DFT results

[HSE06 hybrid DFT] rutile germanium oxide, Ru-for-Ge substitution, charge +1, spin 3/2, about D2h symmetry, nucleus: O with 3 Ge at 1.88 to 1.91 Å, 3.92 Å from the atom with the most spin, mean of 8 alike: smallest-magnitude principal value of the ¹⁷O hyperfine tensor = -0.07 MHz, principal component of A(¹⁷O) with the second-largest magnitude = -0.11 MHz, ¹⁷O HFC principal value Aii (greatest in magnitude) = -1.22 MHz, core contribution to the ¹⁷O Fermi contact term = 0.18 MHz
[DD-r2SCAN] sinoite (disilicon dinitride oxide), P-for-Si substitution, μ_tot(q = -1) = 0 μB, μ_tot(q = -2) = 1 μB (remark: it has rearranged away from the named sites; one charge is never the lowest (negative U)): mass-weighted lattice relaxation ΔQ between the -1 and -2 charge states = 4.83 amu^½ Å, ΔR_max between charge states -1 and -2 = 0.63 angstrom
[rev-vdW-DF2] (OH + H)/AlN(10-10) at full coverage (one OH atop each surface Al, one H atop each surface N), band of the antisymmetric Hf-N stretch of N bonded to two C and Hf (mixed with the rock of CH3 bonded to N; skeletal bend at N bonded to two C and Hf; 2 modes per cell) at the reacting site after the step O-H* + Hf(NMe2)4 → O-Hf(NMe2)3* + HNMe2, A_cell = 0.9 nm² (remark: the product may have lower forms): harmonic freq. (intensity-weighted avg.) = 511 1/cm
[HSE06 hybrid DFT] monoclinic hafnium dioxide, C-for-O substitution neighboring a S-for-O substitution, charge +1, spin 1/2, on the O site with 3 Hf at a mean 2.08 Å and the O site with 3 Hf at a mean 2.08 Å, about C1 symmetry, nucleus: O with 3 Hf at 2.04 to 2.14 Å, 2.77 Å from the atom with the most spin: smallest-magnitude principal value of the ¹⁷O hyperfine tensor = -5.85 MHz, principal component of A(¹⁷O) with the second-largest magnitude = -6.06 MHz, ¹⁷O HFC principal value Aii (greatest in magnitude) = -15.7 MHz, core contribution to the ¹⁷O Fermi contact term = 2.34 MHz
[r2SCAN molecular dynamics] clean W(100), one impact of a neutral 25 eV He atom, target at 0 K, bombarded at normal incidence, line of incidence 1.45 and 1.70 Å from two W atoms in the top surface plane, depth zero at the highest host atom, negative on the vacuum side (remark: one trajectory, not a mean): ΔE_pot(t = 168.7 fs) = 4.60 eV
[r2SCAN meta-GGA] amorphous mixed oxide of indium, gallium and zinc in the atomic proportions 10:1:1, O atom (bonded to 4 In; 3.69 Å from the defect) at an O vacancy (charge +2; the missing O was bonded to 4 In; nearest metals In at 2.1 Å, In at 2.2 Å, In at 2.5 Å, In at 2.6 Å and Zn at 3.4 Å) (remark: not checked against measurements; a learned potential made the glass; without the cell's charged background, about 0.2 eV higher per unit of positive charge; with the core hole its sign may differ): initial-state O 1s core-level binding energy shift relative to the O average in the defect-free film = 0.06 eV, O 1s BE shift (initial state only, same atom, defective minus pristine) = -0.14 eV
[harmonic transition-state theory on r2SCAN+rVV10//rev-vdW-DF2] bond-breaking step MoOF4* → MoOF3* + F* on fluorine-precovered molybdenum (110), 10.7 F nm⁻², lateral cell area: 1.12 nm² (remark: the same calculation in rev-vdW-DF2 missed its lab check on clean surfaces' barriers; the layer rearranges into a higher form than its reference, and a lower one may exist; an adsorbed state may be short-lived; the layer has a lower arrangement that the search missed; may be too fast, as any rise to the separated fragments isn't counted): log10 of the forward rate constant in s⁻¹ at 200 °C = 11.7, log10 of the forward rate constant in s⁻¹ at 300 °C = 11.9, log10 of the forward rate constant in s⁻¹ at 400 °C = 12.1
[DD-PBE0 on HSE06 geometries] 4H-carborundum, Mo interstitial, 4H polytype, charge +3, spin 3/2, about C3v symmetry, nucleus: C with 4 Si at 1.84 to 1.90 Å, 3.97 Å from the atom with the most spin, mean of 3 alike (remark: the ground state is unsure): isotropic ¹³C hyperfine coupling constant = 4.65 MHz, ¹³C anisotropic hyperfine parameter b (A∥ = a + 2b) = 0.92 MHz, Voronoi spin population of the atom = 0.022 electrons
[rev-vdW-DF2] clean Ir(111), ordered monolayer of the phosphonic acid C18H39O3P (R-PO(OH)2 → RPO3* + H2, R = octadecyl), coverage 4.49 molecules nm⁻², 2 per surface cell (remark: this kind of calculation missed its lab check; such changes were mostly too negative): Φ_coated − Φ_uncoated = -1.83 eV
[rev-vdW-DF2] CH3NHCH2 adsorbed on the Co/Si termination of CoSi2(110) (remark: this method missed its lab check): energy of formation from CH4(g), NH3(g) and H2(g) = 0.83 eV
[RPBE on rescaled r2SCAN geometries] additional N atom in a-Ru37Ta37N26, average over simulation cells, zero-point energy not included (remark: not checked against measurements; exchange with the host's own atoms wasn't searched, and may be easier; for H in metallic glasses such barriers are mostly above the measured ones; a learned potential made the glass): activation energy of permeability (per atom, from N2 gas) = 1.29 eV, diffusion activation energy ED = 2.01 eV
[r2SCAN-D4/SMD//B3LYP-D4] aqueous reaction of HF with Si(NH2)2(OH)–NHSiH3 (a molecular model of silicon nitride) to cleave the Si–N linkage, 4 additional explicit water molecules, 1 M etchant, associative pathway, not the lowest path found (remark: this method missed its lab check; ωB97M-V's Si-N barriers are far below those from measured etch rates): Gibbs free energy barrier at 25 °C (largest rise from the reactants or any preceding minimum) = 48.1 kJ/mol
[r2SCAN+rVV10] amorphous GeSe2 network, reaction Se-Se + CH3OH → Se-OCH3 + H-Se of one molecule with one Se-Se bond, at one typical 2.35 Å bond, attacked Se bonded to 1 Se and 1 Ge, leaving Se bonded to 1 Se and 1 Ge at 100° to the bond (remark: this method missed its lab check on reaction energies; a learned potential made the glass): ΔE_rxn (vs. free molecule + empty glass, negative = favourable) = 1.08 eV
[DFT-LDA] vacancy-compensated Ba-doped Pca2₁ Hf0.5Zr0.5O2, Ba on 3.12% of cation sites and vacancies on 1.56% of O sites, epitaxially strained to the (111) plane of the polar phase at -3% biaxial strain, in its own lowest-energy orientation, single Zr16Hf15BaO63 SQS (remark: not checked against measurements): total energy relative to the ferroelectric orthorhombic (Pca2_1) film = 0.0 meV per formula unit
[r2SCAN on HSE06 geometries] hafnium zirconate (HfZrO4) (Pc), Si-for-Hf substitution neighboring a Ta-for-Hf substitution, polar orthorhombic phase, Hf and Zr in alternate (001) planes, charge 0, spin 1/2, about C1 symmetry, nucleus: O with 2 Zr at 2.08 to 2.13 Å and 1 Ta at 2.14 Å, 2.14 Å from the atom with the most spin (remark: this charge is never the stable one): ¹⁷O nuclear quadrupole coupling e²Qq/h = 0.96 MHz, Voronoi spin population of the atom = 0.040 electrons
[DD-r2SCAN] zinc-blende CdTe (F-43m), vacancy of Cd, net spin 0 μB at charge 0 and 1 μB at charge -1 (remark: one charge is never the lowest (negative U); from an extrapolated curve; such values missed their lab check): relaxation energy in charge state 0, from the equilibrium geometry of charge state -1 = 1.01 eV
[r2SCAN meta-GGA] amorphous Ga-Zn oxide (Ga:Zn = 1:2), Zn atom (bonded to 4 O; 3.61 Å from the defect) at interstitial H (charge -1; as a hydroxyl; nearest metals Ga at 2.3 Å, Ga at 2.5 Å, Ga at 2.5 Å, Zn at 3.0 Å and Zn at 3.5 Å) (remark: such values missed their lab check; a learned potential made the glass; metals trap two of the electrons, and in HSE06 such forms are almost never as stable as charge +1): ⁶⁷Zn quadrupolar coupling constant C_Q = -13.7 MHz, ηQ = 0.32
[HSE06 on r2SCAN geometries] amorphous indium-zinc oxide (2:1 In:Zn), O atom (bonded to 2 In and 1 Zn; to 2 In and 2 Zn without the defect; 3.13 Å from the defect) at an O vacancy holding one H (charge +1; as H on metal; the missing O was bonded to 3 In; nearest metals In at 1.7 Å, In at 2.0 Å, In at 3.3 Å, Zn at 3.5 Å and In at 3.6 Å) (remark: such values missed their lab check; a learned potential made the glass; includes a lasting rearrangement of the glass): NQCC C_Q for ¹⁷O = 4.05 MHz
[PBEsol on rescaled r2SCAN geometries] Ag (Fm-3m), In-Ni pair (In on Ag's site and Ni on Ag's site), 108-site supercell, 4.12 Å apart, on lattice sites 4.11 Å apart, sharing 4 host neighbours (remark: the same calculation in r2SCAN missed its lab check on indium's pairs in Cu and Ag; may not be converged with the k-mesh): Eb (positive if bound) = -0.019 eV
[r2SCAN+rVV10] alpha-cristobalite SiO2 (101) surface carrying 4.9 × 10¹⁴ single silanols/cm², band of the symmetric N-C stretch of CH3 bonded to N (mixed with the N-N stretch of NH bonded to Hf and N; one mode per cell) at the reacting site after the step O-HfCl3* + Me2NNH2 → O-HfCl2(NHNMe2)* + HCl (earlier: HfCl4 binds at O-H and loses Cl as HCl), A_cell = 1.6 nm² (remark: not checked against measurements; the product may have lower forms): infrared intensity per cell for polarization perpendicular to the surface = 3.2 km/mol
[LAK on r2SCAN geometries] amorphous mixed oxide of indium, gallium and zinc in the atomic proportions 1:2:1, O atom (bonded to 2 In, 1 Ga and 1 Zn at 1.92 to 2.27 Å), no defects, quench #5 (remark: such values missed their lab check; a learned potential made the glass): NQCC C_Q for ¹⁷O = -2.54 MHz
[PBE0-D3(BJ)//ωB97X-D3(BJ)] pre-reaction complex of the gas-phase ligand exchange GaF3 + SiCl4 → GaClF2 + SiCl3F, singlet state (remark: not checked against measurements): ΔH_298 with respect to the isolated reactants = -35.7 kJ/mol
[HSE06 on r2SCAN geometries] amorphous indium-zinc oxide (1:3 In:Zn), In atom (bonded to 5 O; 2.95 Å from the defect) at an O vacancy holding two H (charge +2; as one H on metal and a hydroxyl; the missing O was bonded to 3 In and 1 Zn; nearest metals Zn at 1.7 Å, In at 2.0 Å, In at 2.6 Å, In at 3.0 Å and In at 3.6 Å) (remark: such values missed their lab check, which had only other elements; a learned potential made the glass): ¹¹⁵In NQCC (C_Q) = -299 MHz
[HSE06 hybrid DFT] tetragonal strontium titanium oxide, Rh-for-Ti substitution, μ_tot(q = +2) = 3 μB, μ_tot(q = +1) = 2 μB (remark: depends on the cell's size; may include a distortion of the host itself; from an extrapolated curve; such barriers missed their lab check, and real ones can be far lower): classical activation energy for electron capture at charge +2, from the CC diagram = 1.27 eV
[HSE06 hybrid DFT] zircon-type hafnium orthosilicate, Sb-for-Hf substitution, μ_tot(q = +1) = 0 μB, μ_tot(q = 0) = 1 μB (remark: one charge is never the lowest (negative U); such values missed their lab check): emission linewidth at 0 K for electron capture by the +1 charge state = 0.71 eV, FWHM at 0 K of the luminescence from hole capture by a centre of charge 0 = 0.63 eV
[TASK] N replacing O near the interface of an amorphous HfO2 layer on amorphous InGaZn4O7, distance to interface 2 = 0.2 Å, in a-InGaZn4O7, nearest neighbors 2 × Hf, 1 × Zn (remark: one site in one model; includes a wider rearrangement of the stack; not converged with the cell's size; the same calculation in HSE06 missed its lab check): (+4/+3) charge transition level above the VBM of amorphous InGaZn4O7 = 1.24 eV
[LAK on r2SCAN geometries] amorphous indium-zinc oxide (1:1 In:Zn), Zn atom (bonded to 4 O at 1.89 to 2.00 Å), no defects, quench #7 (remark: such values missed their lab check; a learned potential made the glass): ⁶⁷Zn quadrupolar coupling constant C_Q = -22.1 MHz
[HSE06 hybrid DFT] interstitial O near the a-La2O3/a-SiO2 interface, 2.7 Å into the amorphous La2O3 from interface 1, bonded to 2 La + 1 O at charge 0, bonded to 3 La + 1 Si at charge -2, Fermi level at the VBM of amorphous La2O3, against O2 molecules (remark: one site in one model; includes a wider rearrangement of the stack; the defect moves or rebonds away from this site; not converged with the cell's size; not checked against measurements): E_f (q = -2) = 3.14 eV
[rev-vdW-DF2] solid Ni(C14H20Si2) (C14H20Si2 has SMILES C[Si](C)(c1ccc[cH-]1)[Si](C)(C)[c-]1cccc1), molecular crystal, space group P21/c, 8 formula units per primitive cell: Ni-C bond length (avg.) = 2.172 angstrom, shortest intermolecular silicon–hydrogen contact distance = 3.09 angstrom, shortest intermolecular carbon–hydrogen contact distance = 2.68 angstrom, smallest intermolecular H–H separation = 2.18 angstrom, shortest intermolecular nickel–carbon contact distance = 4.13 angstrom
[HSE06 on r2SCAN geometries] amorphous InGaZnO4 of low density (5.53 g/cm³), O atom (bonded to 2 Ga and 1 Zn; 2.80 Å from the defect) at two interstitial H from a split H2 (charge 0; as one H on metal and a hydroxyl; the metals nearest to either H are Zn at 1.6 Å, Ga at 2.4 Å, Zn at 2.5 Å, Ga at 2.6 Å and Zn at 2.7 Å) (remark: such values missed their lab check; a learned potential made the glass): NQCC C_Q for ¹⁷O = -5.12 MHz
[r2SCAN + harmonic transition-state theory] a regular O atom near the interface of HfO2 on Si(001), 1.2 Å into the amorphous HfO2 from interface 2, the lower (001) face of Si against HfO2, total charge +1, reaction: H in a bond of the channel → H on the interface's O (remark: one path at one site in one model; only H's modes are counted; no tunnelling; not checked against measurements): reverse H/D kinetic isotope effect at 125 °C = 5.3, reverse H/D kinetic isotope effect at 400 °C = 2.8
[DD-RSH-CAM] Ga7AlAs8 (F-43m), Zr on Ga's site, an ordered alloy, on the 24g site with 4 As neighbours at a mean 2.46 Å: Zr–As nearest-neighbour bond length for charge +1 = 2.58 angstrom, distance of the Zr atom from the lattice site, charge +1 = 0.12 angstrom